Calculated properties

(010)-oriented ZnHgMgTe3 surface in Cm, #8, 6.7 Å slab; HSE06; mean distance to the nearest neighbour: 2.679 Å; distance between the film's outermost nuclei: 4.992 Å; shortest distance between two atoms: 2.589 Å
Sr2ScBiO6 in P21/c, (010) surface, 11.6 Å film; HSE06; mean distance to the nearest neighbour: 2.115 Å; distance between the film's outermost nuclei: 10.85 Å; shortest distance between two atoms: 1.877 Å
(001)-oriented AuPd2Zr2 surface in Cmcm, #63, 4.9 Å slab; r2SCAN; mean distance to the nearest neighbour: 2.652 Å; distance between the film's outermost nuclei: 2.361 Å; shortest distance between two atoms: 2.612 Å
(110)-oriented Al2Rh3W surface in P4/mmm, #123, 12.1 Å slab; r2SCAN; mean distance to the nearest neighbour: 2.542 Å; distance between the film's outermost nuclei: 10.49 Å; shortest distance between two atoms: 2.458 Å
AlCoVTi, (110) surface slab, t ≈ 8 Å, outermost Al atoms replaced with Mg; PBEsol; mean distance to the nearest neighbour: 2.401 Å; height between the outermost atoms: 8.786 Å; distance from a replaced site to the nearest atom of the rest of the film: 2.724 Å
(11-20)-oriented Zr3O surface in P6_322, #182, 14.0 Å slab; r2SCAN; mean distance to the nearest neighbour: 2.252 Å; distance between the film's outermost nuclei: 12.76 Å; shortest distance between two atoms: 2.152 Å
(100)-oriented AlGa2CuSr surface in I-4m2, #119, 6.3 Å slab; r2SCAN; mean distance to the nearest neighbour: 2.645 Å; distance between the film's outermost nuclei: 4.703 Å; shortest distance between two atoms: 2.439 Å
(110)-oriented RuTa5 surface in P4/mmm, #123, 4.5 Å slab; r2SCAN; mean distance to the nearest neighbour: 2.617 Å; distance between the film's outermost nuclei: 2.239 Å; shortest distance between two atoms: 2.535 Å
(11-20)-oriented MoNbHf2C4 surface in R3m, #160, 8.0 Å slab; r2SCAN; mean distance to the nearest neighbour: 2.109 Å; distance between the film's outermost nuclei: 6.441 Å; shortest distance between two atoms: 1.873 Å
InCdTlBr6, (11-20) surface slab, t ≈ 10 Å, outermost Br atoms replaced with Cl; PBEsol; mean distance to the nearest neighbour: 2.627 Å; height between the outermost atoms: 10.43 Å; distance from a replaced site to the nearest atom of the rest of the film: 2.399 Å
SrCO3 in Ama2, (110) surface, 5.4 Å film; r2SCAN; mean distance to the nearest neighbour: 1.504 Å; distance between the film's outermost nuclei: 5.514 Å; shortest distance between two atoms: 1.259 Å
FeSi, (110) film, about 14 Å thick, with Mn for the outermost Fe; PBEsol; mean distance to the nearest neighbour: 2.349 Å; height between the outermost atoms: 11.82 Å; distance from a replaced site to the nearest atom of the rest of the film: 2.358 Å
(001)-oriented Ag3Au surface in Cmcm, #63, 9.4 Å slab; r2SCAN; mean distance to the nearest neighbour: 2.885 Å; distance between the film's outermost nuclei: 7.142 Å; shortest distance between two atoms: 2.879 Å
(010)-oriented Al2In2PSb3 surface in Cm, #8, 8.7 Å slab; HSE06; mean distance to the nearest neighbour: 2.554 Å; distance between the film's outermost nuclei: 7.435 Å; shortest distance between two atoms: 2.326 Å
(110)-oriented AlInTi2 surface in P4/mmm, #123, 4.1 Å slab; r2SCAN; mean distance to the nearest neighbour: 2.794 Å; distance between the film's outermost nuclei: 2.333 Å; shortest distance between two atoms: 2.730 Å
Sc2Ni2Si in Immm, (100) surface, 5.8 Å film; r2SCAN; mean distance to the nearest neighbour: 2.450 Å; distance between the film's outermost nuclei: 3.952 Å; shortest distance between two atoms: 2.255 Å
GaRhSe3 in P2_1/m, #11, two-dimensional structure, 2-layer-thick film; HSE06+D3; mean distance to the nearest neighbour: 2.411 Å; height between the outermost atoms: 16.70 Å; mean spacing of the layers: 9.812 Å
(010)-oriented Li2Rb3I5 surface in Immm, #71, 6.1 Å slab; HSE06; mean distance to the nearest neighbour: 3.178 Å; distance between the film's outermost nuclei: 3.459 Å; shortest distance between two atoms: 2.774 Å
Hf2CuSi4 in Cmcm, (001) surface, 7.3 Å film; PBEsol; mean distance to the nearest neighbour: 2.470 Å; distance between the film's outermost nuclei: 5.712 Å; shortest distance between two atoms: 2.261 Å
Co8Ga in I4/mmm, (001) surface, 5.2 Å film; PBEsol; mean distance to the nearest neighbour: 2.405 Å; distance between the film's outermost nuclei: 3.675 Å; shortest distance between two atoms: 2.389 Å
RhInBr6 in C2, #5, two-dimensional structure, 1 ML; HSE06+D3; mean distance to the nearest neighbour: 2.507 Å; height between the outermost atoms: 2.919 Å; lattice constant a: 6.590 Å
(010)-oriented Al2Cu4Ni surface in Cm, #8, 3.6 Å slab; r2SCAN; mean distance to the nearest neighbour: 2.399 Å; distance between the film's outermost nuclei: 2.087 Å; shortest distance between two atoms: 2.359 Å
Nb2Se, (100) surface slab, t ≈ 14 Å, outermost Nb atoms replaced with V; PBEsol; mean distance to the nearest neighbour: 2.630 Å; height between the outermost atoms: 11.78 Å; distance from a replaced site to the nearest atom of the rest of the film: 2.536 Å
Li2SnO3 in Cmc21, (100) surface, 10.1 Å film; PBEsol; mean distance to the nearest neighbour: 1.912 Å; distance between the film's outermost nuclei: 8.437 Å; shortest distance between two atoms: 1.847 Å
Ga-III in I4/mmm, (110) surface, 9.9 Å film; r2SCAN; mean distance to the nearest neighbour: 2.831 Å; distance between the film's outermost nuclei: 8.088 Å; shortest distance between two atoms: 2.817 Å
(110)-oriented NiRu4Hf5 surface in P4/mmm, #123, 6.8 Å slab; r2SCAN; mean distance to the nearest neighbour: 2.708 Å; distance between the film's outermost nuclei: 4.581 Å; shortest distance between two atoms: 2.601 Å
(100)-oriented ZrCa2O4 surface in Pbam, #55, 5.7 Å slab; HSE06; mean distance to the nearest neighbour: 2.108 Å; distance between the film's outermost nuclei: 4.775 Å; shortest distance between two atoms: 1.966 Å
(101)-oriented Fe2PrSi2 surface in I4/mmm, #139, 3.6 Å slab; PBEsol; mean distance to the nearest neighbour: 2.094 Å; distance between the film's outermost nuclei: 2.878 Å; shortest distance between two atoms: 2.053 Å
(101)-oriented PdCoZr4 surface in P4/mcc, #124, 8.2 Å slab; r2SCAN; mean distance to the nearest neighbour: 2.612 Å; distance between the film's outermost nuclei: 6.925 Å; shortest distance between two atoms: 2.472 Å
(110)-oriented half-Heusler PtYbSb surface, 4.6 Å slab; r2SCAN; mean distance to the nearest neighbour: 2.673 Å; distance between the film's outermost nuclei: 2.647 Å; shortest distance between two atoms: 2.659 Å
(001)-oriented BiSn2Ag surface in Cmcm, #63, 8.5 Å slab; PBEsol; mean distance to the nearest neighbour: 2.920 Å; distance between the film's outermost nuclei: 7.072 Å; shortest distance between two atoms: 2.848 Å
Ir2Ni3 in R-3m, (10-11) surface, 6.8 Å film; r2SCAN; mean distance to the nearest neighbour: 2.462 Å; distance between the film's outermost nuclei: 6.061 Å; shortest distance between two atoms: 2.389 Å